Computed values

Task: estimate the r²SCAN+rVV10 result for a C adatom sitting over a second-layer C, with a dangling bond and three Si back-bonds, near the SiO2 interface on polar 4H-SiC faces (0.5 Å into the amorphous SiO2 from interface 1, the Si face, (0001), of 4H-SiC against SiO2, total charge 0, reaction: C• + HF → C-F + H) (remark: one path at one site in one model; a route with other bond changes is lower; the released atom ends up bonded, not free; an end point may not be fully relaxed; more than one step, with one saddle converged; the path dips below its start; not checked against measurements).
Answer: activation barrier in the forward direction 1.53 eV